Simulation summary

TiOF2 (P4/mmm), at 3 GPa by rSCAN -> calculated smallest direct gap 2.760 eV
ordered Ge0.5Sn0.5I2, 2D form by GGA-PBE -> electron affinity 4.0 eV
alpha-GeTe (R3m) by PBE0 -> calculated band gap 1.2 eV; vs observed: optical gap = 0.8 eV (crystalline, approximate absorption edge, probably Burstein-shifted above the true gap)
intermetallic Ni6AuCu2Sn3 (Immm), +2% biaxial strain in the (100) plane by GGA-PBEsol -> volume 14 Å³ per atom
ordered Hf0.5Ti0.5S2 (Pmmn), at 5 GPa by GGA-PBE -> volume 18 Å³ per atom
Bi3AlO6 (R3) by LDA (remark: doubtful) -> hole mass (harmonic mean over directions) 1.786 m_e
tin selenide (SnSe2), 2D form by HSE06@PBE -> calculated band gap 1.4 eV
Sr2ZrSnO6 (P4/mmm) by PBE0@PBE -> calculated band gap 4.7 eV
InBN2 (P3m1) by PBE0 -> calculated smallest direct gap 2.627 eV
ordered GaP0.4As0.4Sb0.2 (I-4m2), +2.4% biaxial strain in the (001) plane by GGA-PBEsol -> electron effective mass 0.03 electron masses
magnesium copper phosphide (MgCuP) (Pnma), -1% biaxial strain in the (100) plane by GGA-PBEsol -> energy relative to the unstrained cell 2.202 meV/atom, mean in-plane stress, positive in tension -2.381 GPa
GaAlSb2 (Cm), +3.38% shear strain between [100] and [010] by GGA-PBE -> calculated band gap 0.0 eV
Pt2Pd2GeSi (Cm), -1.2% uniaxial strain along [010] by PET-MAD-S 1.6 (machine-learned potential) (remark: doubtful) -> energy relative to the unstrained cell 0.468 meV/atom, uniaxial stress, positive in tension -0.664 GPa
ordered TaSi1.5Ge1.5C (R3m) by GGA-PBE -> density 7.078 g/cm³, mean distance to the nearest neighbour 2.192 Å, lattice constant a 3.205 Å, lattice constant c 54.44 Å, mean distance from the Ta site to its first shell of neighbours 2.425 Å
RbLiFBr (R3m) by SevenNet-l3i5+D3(BJ) (machine-learned potential) -> volume 22 Å³ per atom
tungsten molybdenum carbide (W5Mo2C7) (Cm), +2.4% uniaxial strain along [001] by GGA-PBE -> volume 11 Å³ per atom